K2MgGeI6 in R3 by r2SCAN+rVV10 -> net magnetic moment μ 0.00 μ_B/atom
HgAlF4 in P-1 by r2SCAN+D4 -> E_f -3.01 eV per atom
BaTbMn2O5 in P4/mmm by r2SCAN meta-GGA (remark: 4f moments left out) -> net magnetic moment μ 0.00 μ_B/atom
PbHSCl in C2/m by r2SCAN+rVV10 -> E_f -0.76 eV per atom